HSEsol gives RaAlInTe$_4$ in No. 23 (+2.4% strain applied along the [100] axis) a calculated smallest valence-to-conduction band gap at the same k-point of 2.169 eV.
r²SCAN gives ZrRhNiCu in No. 47 (under uniaxial strain of +4.5% in the [001] direction, other dimensions fixed) an average nearest-neighbor distance of 2.656 Å, a minimum first-shell distance around Rh of 2.656 Å and a longest center-to-vertex distance in the Rh coordination polyhedron of 2.852 Å.
r²SCAN gives MgHf$_2$C in No. 160 a ρ(300 K) of 24.6 micro-ohm cm.
HISS predicts that V$_2$Al in No. 63 has a density of states N(E) averaged over approximately E$_F$ ± 0.2 eV of 0.511 states/eV per atom.
PET-MAD-S 1.6 (machine-learned potential) gives Cs$_2$Na$_3$H$_5$ in No. 12 (remark: without LO-TO splitting) a highest Γ-point phonon frequency of 820 1/cm.
r²SCAN predicts that GaAl$_3$P$_2$Sb$_2$ in No. 115 (+2% strain applied along the [001] axis) (remark: doubtful) has an average ε$_∞$ of 9.739 and a directionally averaged long-wavelength refractive index of 3.121.
PBEsol gives NbVAg$_8$ in No. 65 a lowest optical phonon frequency at Γ (imaginary shown as negative) of 65.92 1/cm.
PBEsol predicts that La$_2$In$_3$GaAl$_4$ in No. 38 has a D$_{calc}$ of 5.847 g/cm³, an average nearest-neighbor distance of 2.778 Å, a cell parameter a of 6.276 Å, a cell parameter along the b axis of 6.292 Å, a c-axis lattice parameter of 11.51 Å and an average bond length from Ga to its 5 closest atoms of 2.594 Å.
TASK predicts that potassium hexafluorotantalate in No. 225 has a calculated smallest valence-to-conduction band gap at the same k-point of 8.152 eV.
PBEsol gives Zr$_3$P$_4$ in No. 166 an average volume per atom of 19.1 Å^3/atom.
PET-OMat-S (machine-learned potential) predicts that In$_4$AlAs$_5$ in No. 119 has an average volume per atom of 28.3 Å^3/atom.
PET-OMat-S (machine-learned potential) predicts that Sc$_2$ZrN$_2$ in No. 71 has a ΔE$_f$ of -1.55 eV atom⁻¹.
r2SCAN+D4 predicts that NaHgBiBr3Cl3 in P1 has an average ε$_∞$ of 3.365 and a directionally averaged long-wavelength refractive index of 1.835.
LDA gives Na$_3$NbS$_2$Se$_2$ in No. 42 a calculated smallest valence-to-conduction band gap at the same k-point of 1.343 eV.
HSE06 gives ZnPbAs$_2$ in No. 122 (lattice parameters set to ZnGeAs$_2$ values) a calculated smallest valence-to-conduction band gap at the same k-point of 0.372 eV.
PBEsol+D3(BJ) predicts that SrPbSn2O6 in R3 (+1.6% uniaxial strain along [0001]) has an average volume per atom of 14.7 Å^3/atom.
PBEsol predicts that MgPb2S3 in Immm has a compression modulus of 63 GPa.
PBEsol predicts that WSi$_3$C$_4$ in No. 38 (-4.5% isotropic strain within the (001) plane) has an average volume per atom of 10.5 Å^3/atom.
r2SCAN+SOC gives ordered AgGaSe0.5S0.5Te in No. 5 a conduction-band effective mass of 0.11 m₀.
PBEsol gives Ru2GeZn in P4/mmm a ΔE$_f$ of -0.13 eV atom⁻¹.
GW (G0W0@r2SCAN) predicts that lanthanum dititanate in No. 12 has a calculated band gap E$_g$ of 6.04 eV. As measured, La2Ti2O7 (monoclinic perovskite, P21) has a band gap of 3.8 eV.
r²SCAN predicts that Zr$_2$CO in No. 160 (remark: doubtful: two programs disagree under PBEsol) has a ΔE$_f$ of -1.95 eV atom⁻¹.
r2SCAN+D4 gives SrGa$_3$ in No. 166 (remark: doubtful: it includes the strain energy of another functional's geometry) a ΔE$_f$ of -0.37 eV atom⁻¹.
PBE0 gives AgCuAlGaTe$_4$ in No. 82 a calculated band gap E$_g$ of 1.60 eV.
vdW-DF2 gives RbK2LaBr6 in R3 a ΔE$_f$ of -2.19 eV atom⁻¹.
PET-MAD-S 1.6 (machine-learned potential) gives ZnInAlTe$_4$ in No. 82 a ΔE$_f$ of -0.56 eV atom⁻¹.
WC predicts that BaSrAuP in No. 216 has a conduction-band effective mass of 0.14 m₀.
PBEsol predicts that In$_4$P$_2$AsSb in No. 156 has a lowest optical phonon frequency at Γ (imaginary shown as negative) of 29.27 1/cm.
r²SCAN predicts that PdAuCu in I4mm has a basal-plane ρ$_e$-ph at 300 K of 2.180 micro-ohm cm, a phonon-limited resistivity along the c axis at 300 K of 2.189 micro-ohm cm, a λ$_{ep}$ of 0.095 and an electron mean free path (EMFP) at 300 K of 50.94 nm.
TM gives Y$_2$AgAu$_3$In$_2$ in No. 115 an average volume per atom of 20.5 Å^3/atom.
LDA gives L12 VIr$_3$ (lattice parameters set to TiIr$_3$ values) a density of states N(E) averaged over approximately E$_F$ ± 0.2 eV of 0.572 states/eV per atom and an average Fermi velocity of 4.663 10⁵ m/s.
PBEsol+DMFT predicts that W3MoC4 in P-6m2 has a max. long-lived d moment (PM state) of 0.000 Bohr magnetons, a maximum instantaneous local moment of a d shell of 1.702 Bohr magnetons and a mass enhancement m*/m of 1.017.